compound & symmetry & case & functional & result \\
\hline
C6 Cr1 Ta3 Ti2 & C2/m & neutral tantalum-site vacancy (site 1 of 2), 24-atom supercell & PBEsol & density of states within about 0.4 eV of the Fermi energy 0.365 states/eV per atom; spin polarisation of the electronic states near the Fermi level 12.04 %; net μ_spin per cell 1.443 Bohr magnetons; maximum spin magnetic moment on a single atom 0.862 Bohr magnetons \\
Al1 Cu2 Hf1 & P6_3/mmc & neutral copper self-interstitial, 32-atom supercell & HSE06 & density of states within about 0.4 eV of the Fermi energy 0.259 states/eV per atom \\
Al2 Co1 Pt1 & P4/mmm & - & r²SCAN+rVV10 & density of states within about 0.4 eV of the Fermi energy 0.353 states/eV per atom \\
Cu3 In5 Ni2 & Cm & - & LDA & density of states within about 0.4 eV of the Fermi energy 0.344 states/eV per atom \\